Calculated properties

At the r2SCAN meta-GGA level, Ta3V in P2/m shows a mean distance from the V site to its 8 nearest neighbours of 2.788 Å.